Computed values

Calculations on Mg5S3Se2 [I-4m2] with r2SCAN+D3(BJ) yield a mean electronic relative permittivity of 3.969, a long-wavelength refractive index (mean over directions) of 1.992 and a birefringence (extraordinary less ordinary index) of -0.002. With PBEsol, we obtain for K$_{2}$CdBr$_{4}$ [C2/m, No. 12] a mean electronic relative permittivity of 3.446 and a long-wavelength refractive index (mean over directions) of 1.857. Calculations on Sc$_{2}$TaNbO$_{8}$ [P$\bar{1}$, No. 2] with PBEsol yield a mean electronic relative permittivity of 5.615 and a long-wavelength refractive index (mean over directions) of 2.369. With HLE16, we obtain for MgCdSi$_{2}$P$_{4}$ [I$\bar{4}$, No. 82] a mean electronic relative permittivity of 7.509 and a long-wavelength refractive index (mean over directions) of 2.740. Calculations on Mg$_{3}$HfTi$_{2}$N$_{6}$ [C2/m, No. 12] with r²SCAN yield a mean electronic relative permittivity of 9.106 and a long-wavelength refractive index (mean over directions) of 3.018. Calculations on ScInSe3 [P21/m] with PBEsol (remark: doubtful) yield a mean electronic relative permittivity of 8.270 and a long-wavelength refractive index (mean over directions) of 2.876. With r²SCAN, we obtain for Cs2KLa3Se6 [C2/m] a mean electronic relative permittivity of 4.764 and a long-wavelength refractive index (mean over directions) of 2.183. With PBEsol, we obtain for Pb$_{4}$SSe$_{3}$ [R3m, No. 160] (remark: doubtful) a mean electronic relative permittivity of 7.972 and a long-wavelength refractive index (mean over directions) of 2.824.